Simulation summary

A neutral Fe vacancy in Fe2 Mn1 Ni1 [I4/mmm, #139] (36-atom host supercell, chemical potentials taken from the elemental phases) was studied in PBEsol (remark: doubtful), where its E_form equals 2.10 eV.